First-principles data

With r2SCAN+rVV10, we obtain for the reaction HfCp(NMe2)3 → C11H22HfN3* + H* (by C-H scission; HfCp(NMe2)3 = (cyclopentadienyl)tris(dimethylamido)hafnium) at a full inhibitor layer of butanoic acid (bound by nPrCOOH → C4H7O2* + ½ H2; 6.3 per nm²) on bare Ru(0001) surface (1.57 nm² cell) (remark: not checked against measurements; a surface atom is drawn up, over an unknown barrier; from a constrained structure, not a true saddle) an energy of the transition state with respect to the separated reactants of 7.64 eV, an ETS − EIS, with the adsorbed state as initial state (IS) of 8.26 eV and a transition-state energy difference between the inhibited and uninhibited surfaces (inhibited − uninhibited, each at its best site) of 10.69 eV.
Calculations on the reaction O-Hf(NEtMe)3* + H2O → O-Hf(NEtMe)2(OH)* + HNEtMe (co-reactant's ligand exchange; following O-H* + Hf(NEtMe)4 → O-Hf(NEtMe)3* + HNEtMe; the grafted Hf is bonded to one O and one OH of the surface) on OH-terminated amorphous Ta2O5 (4.7 OH/nm²) (1.27 nm² cell) with HSE06-D3(BJ)//r2SCAN+rVV10 (remark: not checked against measurements; one patch of a glass that a learned potential made) yield a reactant adsorption energy (negative if bound) of -0.84 eV, an energy of reaction between isolated reactants and isolated products of -0.10 eV, a reaction energy from separated reactants to separated products, best site found of -0.58 eV, an E(adsorbed products) − E(separated reactants), before desorption of -0.99 eV and an energy cost of desorbing the gaseous product from the surface of 0.89 eV.
Calculations on the reaction O-H* + Ru(tmm)(CO)3 → O-Ru(CO)3(tmm·H)* (Ru(tmm)(CO)3 = tricarbonyl(trimethylenemethane)ruthenium) at a full inhibitor layer of (dimethylamino)trimethylsilane (bound by SiMe3(NMe2) + H* → SiC3H9* + C2H7N; 2.5 per nm²), less one molecule per cell, on a-HfO2 with a surface OH coverage of 6.7 per nm² (1.19 nm² cell, gas at 10 Pa) with transition-state theory on r2SCAN+rVV10 (remark: not checked against measurements; one patch of a glass that a learned potential made; with estimated vibrations) yield a log10(A / s⁻¹) for the reaction from the adsorbed state at 250 °C of 11.9 and a log10(k/s⁻¹) from the adsorbed state at 250 °C of -5.6.
Calculations on the gas-phase dissociative electron attachment e⁻ + HNSi → SiN + H⁻ (parent molecule: iminosilylene) with CCSD(T)//ωB97X-D3(BJ) (remark: not checked against measurements) yield a thermochemical reaction threshold ΔE(0 K) of 4.78 eV.
With rev-vdW-DF2, we obtain for an ordered monolayer of the alkyne C12H5F17 (Si-H* + R-C≡CH → Si-CH=CHR*, R = 1H,1H,2H,2H-perfluorodecyl) on Si(111), with one H on each top Si atom (3.13 molecules per nm², 2 per cell) a number of gauche defects in the chains of 0 per cell, an average number of bonds to the surface of 1 per molecule and an average C–Si bond length (molecule–surface) of 1.87 Å.
Calculations on O interstitial near the amorphous HfO2/amorphous InGaZn4O7 interface (1.9 Å into the amorphous HfO2 from interface 1, bonded to 2 Hf + 1 O at charge +2, bonded to 4 Hf at charge -2) with DFT-r2SCAN (remark: one site in one model; a metastable level in HSE06; the glass itself may hold the carrier; the same calculation in HSE06 missed its lab check) yield a thermodynamic transition level ε(0/-1) relative to the valence band maximum of amorphous InGaZn4O7 of 1.05 eV and a thermodynamic transition level ε(-1/-2) relative to the valence band maximum of amorphous InGaZn4O7 of 0.65 eV.
Calculations on a Zn atom (bonded to 4 O; 2.45 Å from the defect) at an O vacancy holding one H (charge +1; as H on metal; the missing O was bonded to 3 Ga and 1 Zn; nearest metals Ga at 2.1 Å, Zn at 2.2 Å, Ga at 2.4 Å, Ga at 2.5 Å and Ga at 3.1 Å) in reduced-density amorphous InGaZnO4 (ρ = 5.53 g cm⁻³) with HSE06 on r2SCAN geometries (remark: such values missed their lab check; a learned potential made the glass; the structure isn't a minimum in HSE06) yield a QCC C_Q for Zn-67 of 20.4 MHz.
With ωB97M-V/SMD//B3LYP-D4 with 12 explicit outer waters, we obtain for aqueous [Ge(HO2)2(OH)2(H2O)] (trigonal bipyramidal, singlet, ligand bound by 2 O, protonated at O ×2; ligand, in any protonation state: peroxide) a total IAO charge of the explicit outer hydration shell of 0.20 e.
With optB88-vdW//r2SCAN+rVV10, we obtain for tetrakis(dimethylamido)molybdenum adsorbed on a full inhibitor layer of acetylacetone (enol) (bound by Hacac → C5H7O2* + ½ H2; 3.3 per nm²), less one molecule per cell, on bare Mo(110) surface (1.54 nm² cell) (remark: not checked against measurements) an adsorption energy of the intact molecule, negative when bound of -1.13 eV.
With scalar-relativistic r2SCAN, we obtain for an isolated pair of neutral Mg and K atoms (lowest electronic state found, spin-unrestricted) a net number of unpaired spins at a separation of 0.125 Å of 1, a net number of unpaired spins at a separation of 0.15 Å of 1, a net number of unpaired spins at a separation of 0.2 Å of 1, a net number of unpaired spins at a separation of 0.25 Å of 1, a net number of unpaired spins at a separation of 0.3 Å of 1 and a net number of unpaired spins at a separation of 0.35 Å of 1.
Calculations on AlMe3 adsorbed on hydroxylated hexagonal La2O3(0001), with 10.0 OH per nm² (coverage 0.83 per nm², intact) with RPA@PBEsol//r2SCAN+rVV10 (remark: not checked against measurements; one of several forms of this termination; counts from the monomer, though the vapour can be largely dimers; the surface is metastable, as it has a lower form; a bond of the surface opens) yield an adsorbate binding energy Eb (more negative = stronger binding) of -1.99 eV.
With optB88-vdW//r2SCAN+rVV10, we obtain for MoCl5 adsorbed on a full inhibitor layer of 1-octanethiol (bound by OctSH + OH* → C8H17S* + H2O; 4.5 per nm²) on a-Al2O3 with a surface OH coverage of 7.2 per nm² (1.11 nm² cell) (remark: not checked against measurements; one patch of a glass that a learned potential made; the slab has a lower form) an adsorption energy of the intact molecule, negative when bound of -0.68 eV.
Calculations on anatase TiO2 with 1 Hf for Ti in 8 formula units ((101) film at 0% biaxial strain, space group P-42m, the ideal anatase cell's axes) with DFT-PBEsol (remark: the same calculation in PBEsol on the r2SCAN+rVV10 structure missed its lab check) yield an electronic contribution to the permittivity along a of 6.49, an ε∞ (E ∥ b) of 6.49 and an optical permittivity ε∞ along c of 5.90.
Calculations on the gas-phase formation of W(HCOO)Cl5 and HCl from WCl6 and HCOOH by protonolysis with ωB97M-V//ωB97X-D3(BJ) (remark: this method missed its lab check on activation energies; part of the path wasn't followed, so the barrier may be higher) yield an enthalpy barrier at 298 K with respect to the free reactants on the singlet potential energy surface of 79.9 kJ/mol.
Calculations on As on Ga's site in β-Ga2O3 (space group C2/m) (charge +2, on the Ga site with 4 O at 1.84 to 1.87 Å, atom: O with 1 As at 1.71 Å and 1 Ga at 2.12 Å, 1.7 Å from the defect) with r2SCAN ΔSCF (remark: such values missed their lab check) yield a ΔEB(O 1s) relative to the same site in the perfect lattice of 1.83 eV, an O 1s core-level shift with respect to the site-averaged pristine bulk value of 1.93 eV, an O 1s BE shift due to initial-state effects, relative to the same lattice site in the pristine bulk of 1.77 eV and a screening contribution to the O 1s binding-energy shift with respect to the corresponding site in the pristine crystal of 0.06 eV.
With DFT-r2SCAN, we obtain for the Σ59 (553)[1-10] symmetric tilt grain boundary in rock-salt HfN (remark: not checked against measurements; a lower structure may exist; may depend on the cell's size) an EGB of 1.737 J/m2 and an excess volume per unit area of 0.51 Å.
Calculations on the reaction AsH3(g) + Cl* → AsH2* + HCl(g) (exchange with a surface group; the two bonds swap partners) at a surface Ge atom next to Si on Cl-covered Si(001)-2×1 (2.36 nm² cell) with HSE06-D3(BJ)//r2SCAN+rVV10 (remark: not checked against measurements; includes a rearrangement after desorption) yield a ΔE for desorption of the volatile product of -0.17 eV.
Calculations on the gas-phase dissociation TaEtCl2 → TaCl2 + C2H5 with CCSD(T)//ωB97X-D3(BJ) (remark: not checked against measurements; a ground state's spin is unsure) yield a dissociation energy at 0 K of 2.82 eV.
Calculations on off-center Si_Y in yttrium monosilicide (space group Cmcm) with PBEsol + defect scattering theory (remark: not checked against measurements) yield an average residual resistivity per at.% over crystal directions, dilute limit of 46.8 μΩ cm per at.%.
Calculations on the band of the antisymmetric deformation of CH3 bonded to C (mixed with the scissor of CH2 bonded to C and N; antisymmetric deformation of CH3 bonded to N; 8 modes per cell) at the reacting site after the step O-H* + Hf(NEtMe)4 → O-Hf(NEtMe)3* + HNEtMe on OH-terminated α-cristobalite SiO2(101) with 4.9 single Si-OH groups per nm² (1.6 nm² cell) with rev-vdW-DF2 (remark: such values missed their lab check in r2SCAN+rVV10; the product may have lower forms) yield an intensity-weighted mean harmonic frequency of 1436 1/cm.
Calculations on a free-standing (0001) slab, 2.41 nm thick, of tungsten carbide (space group P-6m2) (17 atomic layers, both faces W-terminated, 300 K, current along [11-20]) with PBEsol + non-self-consistent spin-orbit coupling on rescaled r2SCAN geometries (remark: not checked against measurements) yield a ballistic conductance per unit width at E − EF = -0.2 eV of 13.0 G₀/nm, a ballistic conductance per unit width at E − EF = -0.1 eV of 11.3 G₀/nm, a ballistic conductance per unit width at E − EF = +0.1 eV of 9.90 G₀/nm and a ballistic conductance per unit width at E − EF = +0.2 eV of 8.91 G₀/nm.
Calculations on a regular Si-O bond near the interface of amorphous SiO2 on amorphous InGaZnO4 (0.4 Å into the amorphous InGaZnO4 from interface 1, total charge 0, reaction: among the atoms of Si-O + a free H atom, a step that breaks In-O, In-O and Zn-O and forms In-O, Zn-O, Zn-O and O-H) with HISS (remark: one path at one site in one model; a more direct path may be much lower; not checked against measurements) yield a ΔE‡ (forward) of 0.32 eV.
Calculations on MoOF4 adsorbed on TiN(111), with a full layer of O in the places of the next N, and H on one O in three (0.93 nm² cell) with r2SCAN+rVV10 (remark: crowded by its periodic images; the adsorbed molecule is an ion) yield an adsorption-induced change in cell dipole moment, positive with the positive end outward of -1.09 e Å, a ΔΦ_ads of 2.13 eV, a zero-point energy correction to the adsorption energy of -0.02 eV and an entropy of adsorption in the harmonic approximation at 250 °C and 1 bar of -175 J/(mol K).
Calculations on CH2NH* ⟶ CHNH* + H* at the Si-terminated (011) facet of PtSi (lattice constants b < a < c) with rev-vdW-DF2 (remark: not checked against measurements) yield a ΔE_rxn (species adsorbed separately) of 0.39 eV.